DFT results

r2SCAN+U run on BaNi4O8 [R-3m] finished: crystallographic density Dx = 4.68 g/cm3, energy relative to the most stable decomposition products = 48 meV/atom
r2SCAN run on GdCuSn [P63mc] finished: crystallographic density Dx = 8.55 g/cm3, energy relative to the most stable decomposition products = 5 meV/atom, cohesive energy = 4.34 eV per atom, density of states at the Fermi level = 0.11 per eV per atom
r2SCAN run on Sr3Cu4Ge4 [Immm] finished: crystallographic density Dx = 6.04 g/cm3, energy relative to the most stable decomposition products = 141 meV/atom, cohesive energy = 3.64 eV per atom, density of states at the Fermi level = 0.58 per eV per atom
PBEsol run on Ta5Ga2C3 [R-3m] finished: crystallographic density Dx = 13.44 g/cm3, energy relative to the most stable decomposition products = 0 meV/atom, density of states at the Fermi level = 0.22 per eV per atom
r2SCAN+rVV10 run on YTi2Ga4 [I4/mmm] finished: crystallographic density Dx = 6.28 g/cm3, energy relative to the most stable decomposition products = 24 meV/atom, cohesive energy = 4.38 eV per atom, density of states at the Fermi level = 0.51 per eV per atom
r2SCAN+rVV10 run on Pd6Se [Pnma] finished: crystallographic density Dx = 10.85 g/cm3, energy relative to the most stable decomposition products = 87 meV/atom, cohesive energy = 4.24 eV per atom, density of states at the Fermi level = 0.67 per eV per atom
r2SCAN run on theta-tantalum(III) nitride [P-6m2] finished: crystallographic density Dx = 15.03 g/cm3, energy relative to the most stable decomposition products = 22 meV/atom, cohesive energy = 7.71 eV per atom [experiment: TaN (hexagonal): density 14.34 g/cm³ (X-ray); TaN (hexagonal, P-62m): cohesive energy 7.8 eV per atom (atomization enthalpy at 298 K, thermochemical cycle)]
r2SCAN run on Ni7GaSi16 [Fm-3m] finished: crystallographic density Dx = 4.72 g/cm3, energy relative to the most stable decomposition products = 115 meV/atom, cohesive energy = 4.79 eV per atom, density of states at the Fermi level = 0.24 per eV per atom